[HISS] peroxide state of self-trapped holes (charge +2) in amorphous In-Ga oxide with cation ratio In:Ga = 1:5, on atoms within a few Å of an O site at the top of the valence band, originally bonded to Ga at 1.77 Å, Ga at 1.79 Å, Fermi level at the conduction band minimum, against the perfect film (remark: a learned potential made the glass; not checked against measurements, and a related check on crystals missed; one site in one model): charged-state formation energy (q = +2) = 5.37 eV
[HSE06 on r²SCAN+rVV10 geometries] P21/c phase of HfO2, epitaxial constraint: polar phase (111), biaxial strain -3%, orientation chosen by lowest energy for this phase (remark: not checked against measurements; the monoclinic phase is strongly distorted): energy difference from the polar Pca2_1 film, E − E_film(Pca2_1) = -49.2 meV per formula unit
[transition-state theory on ωB97M-V//r²SCAN+rVV10] amorphous SiO2 surface with an OH density of 4.1 nm⁻², reaction O-H* + Ru(EtCp)(dmpd) → O-Ru(EtCp)* + Hdmpd (Ru(EtCp)(dmpd) = (2,4-dimethylpentadienyl)(ethylcyclopentadienyl)ruthenium) at a full inhibitor layer of bis(dimethylamino)dimethylsilane (bound by SiMe2(NMe2)2 + H* → SiC4H12N* + C2H7N; 2.1 per nm²), 1.45 nm² supercell, gas pressure 10 Pa (remark: not checked against measurements; one patch of a glass that a learned potential made; the slab has a lower form; with estimated vibrations): log10 of the net rate per site in s⁻¹ at 150 °C, for this reaction in the absence of competing ones = -12.7, log10 of the net rate per site in s⁻¹ at 250 °C, for this reaction in the absence of competing ones = -9.3, log10 of the net rate per site in s⁻¹ at 350 °C, for this reaction in the absence of competing ones = -7.0
[DD-RSH-CAM] zinc-blende boron arsenide, Cr_B center (remark: this method missed its lab check on levels): no-phonon line energy for hole trapping by the defect in charge state -1 = 1.22 eV, relaxation energy E_rel (hole capture, initial charge -1) = 0.13 eV, mean phonon energy of the q → q + 1 hole-capture transition with q = -1 = 51 meV, S (Huang–Rhys, lower bound) for h⁺ capture at q = -1 = 2.5, classical hole capture barrier from the configuration coordinate diagram (initial charge -1) = 2.40 eV, luminescence band maximum for radiative capture of a hole by the defect with charge -1 = 1.10 eV
[scalar-relativistic LDA] boron–hafnium neutral-atom pair in isolation, zero of energy at infinitely separated atoms, lowest electronic state obtained (remark: not checked against measurements): interaction energy at a separation of 0.15 Å = 10609.4 eV, interaction energy at a separation of 0.2 Å = 5841.2 eV, interaction energy at a separation of 0.25 Å = 3537.2 eV, interaction energy at a separation of 0.3 Å = 2299.2 eV, interaction energy at a separation of 0.35 Å = 1557.7 eV, interaction energy at a separation of 0.4 Å = 1081.5 eV
[DFT-r2SCAN] amorphous InGaZnO4, Zn atom (bonded to 4 O and 1 H; to 5 O without the defect; 1.75 Å from the defect) at an O vacancy holding one H (charge -1; as H on metal; the missing O was bonded to 1 In, 1 Ga and 1 Zn; nearest metals In at 1.5 Å, Ga at 1.6 Å, Ga at 2.6 Å, Ga at 3.5 Å and Ga at 3.6 Å) (remark: such values missed their lab check; a learned potential made the glass; the structure isn't a minimum in HSE06; metals trap two of the electrons, and in HSE06 such forms are almost never as stable as charge +1): ⁶⁷Zn quadrupole coupling constant (C_Q) = 7.3 MHz, quadrupolar asymmetry parameter ηQ = 0.58
[DFT-r2SCAN] 4H-silicon carbide, Vac_C center, 4H polytype, charge +2, on the C site with 4 Si at 1.89 Å, atom: C with 4 Si at 1.85 to 1.92 Å, 3.1 Å from the defect (remark: the vacancy's electrons may be shared out unevenly): ground-state partial charge on carbon from Bader analysis = -2.70 e, change in C Bader charge relative to the perfect crystal = 0.03 e
[rev-vdW-DF2] SiH2Br2(ads) → SiHBr2(ads) + H(ads) on C54-TiSi2(131) (Si/Ti termination, a < b < c) (remark: not checked against measurements; an adsorbate has partly split): energy change of the surface reaction, each species adsorbed on its own = -0.49 eV
[DFT-r2SCAN] hydrogen interstitial (H_i) in amorphous In-Ga oxide with In:Ga = 1:1, hydroxyl on Ga and In (O–metal distances 1.88 and 2.12 Å in that order), charge +1, closest O to H outside the hydroxyl at 1.69 Å (remark: a learned potential made the glass; this method's wavenumbers just missed their lab check): calculated harmonic O-H stretch frequency = 3100 cm⁻¹, d_O-H = 0.994 Å, Bader atomic charge of H = 0.63 e
[r²SCAN+rVV10] bare WC(0001), ending in W, etch step SF6(g) → 3 F (each on 1 W) + SF3 (near the surface, with no covalent bond to it), where the SF3 is held as a cation (SF6 breaking its S-F bond), 0.88 nm² surface cell: fluorine-sulfur distance in the transition-state geometry, for the bond that breaks = 1.68 Å, ω_imag at the TS, lower bound on its absolute value = 316 cm⁻¹
[optB88-vdW//rev-vdW-DF2] SiF3I adsorption on Ru/Si-terminated CsCl-type RuSi(110) (remark: the same calculation in rev-vdW-DF2 missed its lab check on binding energies): harmonic ΔG_ads at 200 °C, 10 Pa = 0.66 eV, harmonic ΔG_ads at 300 °C, 10 Pa = 0.91 eV, harmonic ΔG_ads at 400 °C, 10 Pa = 1.14 eV
[DFT-r2SCAN] non-crystalline In-Ga oxide of metal composition In:Ga = 3:1, O atom (bonded to 3 In and 1 Ga; 3.22 Å from the defect) at an O vacancy (charge 0; the missing O was bonded to 3 In and 1 Ga; nearest metals Ga at 1.6 Å, In at 1.9 Å, In at 2.4 Å, In at 2.5 Å and In at 3.7 Å) (remark: not checked against measurements; a learned potential made the glass; with the core hole its sign may differ): initial-state O 1s binding energy relative to the average for oxygen in the defect-free film = 0.40 eV, initial-state ΔBE(O 1s) vs. the same atom without the defect = -0.22 eV